Li2CuO2 (lithium cuprate) (space group Immm) was studied in r²SCAN, with faces that a learned potential relaxed and DFT didn't, where its E_f (5 nm NP, from slabs relaxed by MLIP, not DFT) equals -1.486 eV atom⁻¹.

PbNi2F9 (space group P321) (face: (0 0 1)) was studied in r²SCAN, with faces that a learned potential relaxed and DFT didn't, where its E_f (5 nm NP, from slabs relaxed by MLIP, not DFT) equals -1.983 eV atom⁻¹.

Al2Se3 (aluminum selenide) (space group Cc) was studied in r²SCAN+rVV10, with faces that a learned potential relaxed and DFT didn't, where its E_f (5 nm NP, from slabs relaxed by MLIP, not DFT) equals -0.869 eV atom⁻¹.

SrSi4O9 (space group P-6c2) (face: (1 1 2)) was studied in r²SCAN, with faces that a learned potential relaxed and DFT didn't, where its E_f (5 nm NP, from slabs relaxed by MLIP, not DFT) equals -2.926 eV atom⁻¹.

Sr5Au2O8 (space group I4/mmm) was studied in r²SCAN, with faces that a learned potential relaxed and DFT didn't, where its E_f (5 nm NP, from slabs relaxed by MLIP, not DFT) equals -2.068 eV atom⁻¹.

Within r²SCAN, with faces that a learned potential relaxed and DFT didn't, Ti2Sn3 (space group Cmce) is found to have an E_f (5 nm NP, from slabs relaxed by MLIP, not DFT) of -0.084 eV atom⁻¹.

6H-BaFeO3 was studied in r²SCAN, with faces that a learned potential relaxed and DFT didn't, where its E_f (5 nm NP, from slabs relaxed by MLIP, not DFT) equals -2.134 eV atom⁻¹.

BiGe2Te4 (space group C2/m) was studied in r²SCAN+rVV10, with faces that a learned potential relaxed and DFT didn't, where its E_f (5 nm NP, from slabs relaxed by MLIP, not DFT) equals 0.039 eV atom⁻¹.

Within r²SCAN, with faces that a learned potential relaxed and DFT didn't, NiOsO4 (space group Cmmm) (face: (3 1 1)) is found to have an E_f (5 nm NP, from slabs relaxed by MLIP, not DFT) of -1.067 eV atom⁻¹.

Within r²SCAN+rVV10, with faces that a learned potential relaxed and DFT didn't, PdRh2Te6 (space group C2/m) is found to have an E_f (5 nm NP, from slabs relaxed by MLIP, not DFT) of -0.271 eV atom⁻¹.

orthorhombic La2TiO5 was studied in r²SCAN, with faces that a learned potential relaxed and DFT didn't, where its E_f (5 nm NP, from slabs relaxed by MLIP, not DFT) equals -3.548 eV atom⁻¹.

Within r²SCAN+rVV10, with faces that a learned potential relaxed and DFT didn't, rhombohedral bismuth ferrite (space group R3c) is found to have an E_f (5 nm NP, from slabs relaxed by MLIP, not DFT) of -1.442 eV atom⁻¹.

Within r²SCAN, with faces that a learned potential relaxed and DFT didn't, Fe5Si2B (space group I4/mcm) is found to have an E_f (5 nm NP, from slabs relaxed by MLIP, not DFT) of -0.025 eV atom⁻¹.

Gd6WO12 (space group R-3) was studied in r²SCAN+rVV10, with faces that a learned potential relaxed and DFT didn't, where its E_f (5 nm NP, from slabs relaxed by MLIP, not DFT) equals -3.443 eV atom⁻¹.

NiIrO4 (space group Cmmm) was studied in r²SCAN, with faces that a learned potential relaxed and DFT didn't, where its E_f (5 nm NP, from slabs relaxed by MLIP, not DFT) equals -0.845 eV atom⁻¹.

RbCu2(SO4)2(OH)·H2O (space group Cm) was studied in r²SCAN, with faces that a learned potential relaxed and DFT didn't, where its E_f (5 nm NP, from slabs relaxed by MLIP, not DFT) equals -1.287 eV atom⁻¹.

Sc11Ge10 (space group I4/mmm) was studied in r²SCAN+rVV10, with faces that a learned potential relaxed and DFT didn't, where its E_f (5 nm NP, from slabs relaxed by MLIP, not DFT) equals -0.708 eV atom⁻¹.

CaYb2O4 (space group Pnma) was studied in r²SCAN, with faces that a learned potential relaxed and DFT didn't, where its E_f (5 nm NP, from slabs relaxed by MLIP, not DFT) equals -3.216 eV atom⁻¹.

Within r²SCAN, with faces that a learned potential relaxed and DFT didn't, alpha-quartz silica (space group P3221) (face: (0 0 1)) is found to have an E_f (5 nm NP, from slabs relaxed by MLIP, not DFT) of -2.864 eV atom⁻¹.

Within r²SCAN+U, with faces that a learned potential relaxed and DFT didn't, CaNiSi2O6 (space group C2/c) is found to have an E_f (5 nm NP, from slabs relaxed by MLIP, not DFT) of -2.770 eV atom⁻¹.

Ba2ZnSe3 (space group Pnma) was studied in r²SCAN, with faces that a learned potential relaxed and DFT didn't, where its E_f (5 nm NP, from slabs relaxed by MLIP, not DFT) equals -1.745 eV atom⁻¹.

Within r²SCAN, with faces that a learned potential relaxed and DFT didn't, Sr3V2O8 (strontium orthovanadate) (space group R-3m) (face: (0 0 1)) is found to have an E_f (5 nm NP, from slabs relaxed by MLIP, not DFT) of -3.036 eV atom⁻¹.

Dy2Zr2O7 pyrochlore was studied in r²SCAN, with faces that a learned potential relaxed and DFT didn't, where its E_f (5 nm NP, from slabs relaxed by MLIP, not DFT) equals -3.661 eV atom⁻¹.

W3B2 (space group P4/mbm) was studied in r²SCAN, with faces that a learned potential relaxed and DFT didn't, where its E_f (5 nm NP, from slabs relaxed by MLIP, not DFT) equals 0.023 eV atom⁻¹.